DFT (r2SCAN) predicts that Pca2₁ Hf0.5Zr0.5O2 with 12.5% Ti on the cation sites (biaxially strained (0%) (111) film, single Hf14Zr14Ti4O64 SQS, coherent polarization reversal through the tetragonal structure) (remark: not checked against measurements; the tetragonal structure is distorted) has a ΔE between final and initial polarization states, E_final − E_initial, with dopants kept on their original sites of 4.9 meV per formula unit and a half the switched polarization along c of 49.1 μC/cm2.

DFT (r2SCAN) predicts that Sb-doped wurtzite AlN with Sb on 4.17% of cation sites (σ = 0, Al46Sb2N48 SQS (one configuration), homogeneous P reversal, wurtzite → h-BN-like → inverted wurtzite) (remark: not checked against measurements) has a ΔE between final and initial polarization states, E_final − E_initial, with dopants kept on their original sites of 0.0 meV per formula unit.

DFT (LDA) gives Y/V co-substituted Pca2₁ ZrO2 (Y on 9.38% of cation sites, V on 9.38% of cation sites) (σ = 0, one Zr26Y3V3O64 SQS supercell, coherent polarization reversal with polar/spacer layer exchange) (remark: not checked against measurements; the polar phase is strongly distorted) a ΔE between final and initial polarization states, E_final − E_initial, with dopants kept on their original sites of 13.1 meV per formula unit and a half the switched polarization along c of 46.0 μC/cm2.

DFT (LDA) predicts that polar orthorhombic (Pca21) ZrO2 with uncompensated vacancies on 3.12% of the O sites ((111) film at 0% biaxial strain, Zr32O62 cell, uniform polarization reversal with the polar and spacer layers swapping roles) (remark: not checked against measurements) has a ΔE between final and initial polarization states, E_final − E_initial, with dopants kept on their original sites of 11.5 meV per formula unit and a half the switched polarization along c of 58.2 μC/cm2.

DFT-PBEsol predicts that Hf0.5Zr0.5O2:Zn (Pca2₁, 3.12% cation-site substitution, 1.56% of O sites vacant for charge balance) ((111)-oriented film at +2% epitaxial strain, biaxial, one Zr16Hf15ZnO63 special quasirandom structure, uniform switching in which polar layers become spacers and vice versa) (remark: not checked against measurements) has a ΔE between final and initial polarization states, E_final − E_initial, with dopants kept on their original sites of 10.8 meV per formula unit and a half the switched polarization along c of 45.3 μC/cm2.

DFT (r2SCAN) gives polar orthorhombic (Pca21) HfO2 with Sr on 6.25% of the cation sites and W on 6.25% of the cation sites (stress-free, one quasi-random Hf28Sr2W2O64 cell, uniform polarization reversal with the polar and spacer layers swapping roles) (remark: not checked against measurements) a ΔE between final and initial polarization states, E_final − E_initial, with dopants kept on their original sites of -7.0 meV per formula unit and a half the switched polarization along c of 50.1 μC/cm2.